formula, symmetry, case, method, γ_surf [J/m2]
CdInPS (11-20) surface, R3m, 4.1 Å thin film, r2SCAN, 0.48